Calculated properties

Within r²SCAN+rVV10, a gain peak (mostly the umbrella of CH3 bonded to N) in the infrared difference spectrum (after less before, reacting groups only, field normal to the surface, 20 cm-1 line width) of the step SiMe3(NMe2) → SiMe3* + NMe2* on clean silicon (100) surface with p(2×2) dimer buckling (1.2 nm² cell) (remark: the product may have lower forms) is found to have a ν̃_harm of 1453 cm-1. The band of the symmetric C-H stretch of CH3 bonded to Si (2 modes per cell) at the reacting site before the step O-H* + O-SiMe2(NMe2)* → (O)2SiMe2* + HNMe2 (earlier: SiMe2(NMe2)2 binds at O-H and loses NMe2 as HNMe2) on amorphous SiO2 with 4.1 OH per nm² (1.5 nm² cell) was studied in r²SCAN+rVV10 (remark: such values missed their lab check in r2SCAN+rVV10; one small patch, and a learned potential made the glass), where its intensity-weighted band centre (harmonic) equals 3014 cm-1, its Morse-corrected vibrational frequency equals 2882 cm-1 and its harmonic frequency ω of the deuterated analog (D for H) equals 2166 cm-1. Within r2SCAN, a nitrogen-on-oxygen substitution paired with hydrogen at an interstitial site in monoclinic HfO2 (charge +2, at a 3-fold site of O, C1 symmetry, local vibrational mode: the 2nd highest of 3, a bend or wag of H across its bond to N) is found to have a ν_harm of 1459 cm-1, a harmonic wavenumber with deuterium substituted for the hydrogen atom of the defect of 1075 cm-1, a localised-mode wavenumber in the harmonic approximation for ¹⁵N rather than ¹⁴N on the defect's N site of 1457 cm-1 and an ω_harm (¹⁶O→¹⁸O, one O at 1.49 Å from defect N) of 1457 cm-1.